Calculated properties

When Ni_Si in 3C-silicon carbide (3C polytype, charge +1, spin 1/2, about C3v symmetry, nucleus: Si with 4 C at 1.87 to 1.89 Å, 3.13 Å from the atom with the most spin, mean of 3 alike) is calculated with HSE06, the net spin on the atom (in its Voronoi cell) is 0.012 electrons, the net s spin on the atom (in its PAW sphere) is 0.002 electrons, the net p spin on the atom (in its PAW sphere) is 0.005 electrons and the net d spin on the atom (in its PAW sphere) is 0.002 electrons.